* Al₂AgCuO₄ (#82): HSE06 hybrid DFT (remark: doubtful: the cell and its end members may not have kept one structure) energy of mixing from AgAlO2 and CuAlO2 in the I-42d structure 24.32 meV/atom